When orthorhombic K$_2$MoOS$_3$ (space group Pnma, no. 62) is calculated with r²SCAN+rVV10, the splitting of the top two valence bands is 0.00 eV. When orthorhombic KPaPdTe$_3$ (space group Cmcm, no. 63) is calculated with r²SCAN+rVV10, the splitting of the top two valence bands is 0.07 eV. We ran r²SCAN+rVV10 on C19H19NS (space group P21) and found that its splitting of the top two valence bands is 0.00 eV. When hexagonal CSScY (space group P6$_3$mc, no. 186) is calculated with DFT (r2SCAN), the splitting of the top two valence bands is 0.00 eV. When CHKN2 (space group P212121) is calculated with r²SCAN+rVV10, the splitting of the top two valence bands is 0.00 eV. When hexagonal IO$_6$RbSn (space group P6$_3$22, no. 182) is calculated with DFT (r2SCAN), the splitting of the top two valence bands is 0.00 eV. We ran DFT (r2SCAN) on monoclinic CoIrNb$_2$Sn$_2$ (space group Pm, no. 6) and found that its splitting of the top two valence bands is 0.00 eV. We ran DFT (r2SCAN) on Li2HgO2 (space group I4/mmm) and found that its splitting of the top two valence bands is 0.00 eV. When monoclinic AsNbO$_4$ (space group P2$_1$, no. 4) is calculated with DFT (r2SCAN), the splitting of the top two valence bands is 0.00 eV. When tetragonal antiperovskite ClHLi$_2$O is calculated with r²SCAN+rVV10, the splitting of the top two valence bands is 0.00 eV. We ran DFT (r2SCAN) on cubic KNbO$_3$ and found that its splitting of the top two valence bands is 0.00 eV. When monoclinic C$_{15}$H$_{20}$N$_2$O$_3$ (space group Cc, no. 9) is calculated with r²SCAN+rVV10, the splitting of the top two valence bands is 0.00 eV. When C14H18Br4GeN2 (space group C2/m) is calculated with r²SCAN+rVV10, the splitting of the top two valence bands is 0.31 eV. When monoclinic HfLi$_4$O$_6$Ti (space group C2, no. 5) is calculated with DFT (r2SCAN), the splitting of the top two valence bands is 0.00 eV. When tetragonal Ca$_4$N$_5$Tc (space group I4, no. 79) is calculated with DFT (r2SCAN), the splitting of the top two valence bands is 0.00 eV. When monoclinic C$_{15}$H$_{11}$F$_3$N$_2$O$_2$Pd (space group Cc, no. 9) is calculated with r²SCAN+rVV10, the splitting of the top two valence bands is 0.00 eV.